When a slab model of the (001) surface of MnSe<sub>2</sub> (around 9 angstroms thick, outermost selenium swapped out for tellurium) is calculated with GGA-PBE, the net spin moment is 1.01 μB per atom.

We ran LDA on Fe<sub>2</sub>CoNi [Pmmm, #47] and found that its net spin moment is 1.69 μB per atom.

We ran GGA-PBEsol on HfVO<sub>4</sub> [Pmc2<sub>1</sub>, #26] and found that its net spin moment is 0.17 μB per atom.

When CoNiCu [C2/m] is calculated with LDA, the net spin moment is 0.69 μB per atom.

We ran GGA-PBE on MnCoCuAl [P4mm, #99] (remark: not the ground state) and found that its net spin moment is 1.14 μB per atom.

We ran GGA-PBE on KNdO<sub>2</sub> [R-3m, #166] and found that its net spin moment is 0.75 μB per atom.

We ran GGA-PBE on a (0 0 1) slab of Cr<sub>3</sub>S<sub>4</sub> [C2/m, #12] (5.2 Å thick film) (remark: not the ground state) and found that its net spin moment is 0.17 μB per atom.

We ran WC on CoCu [P4/mmm] and found that its net spin moment is 0.84 μB per atom.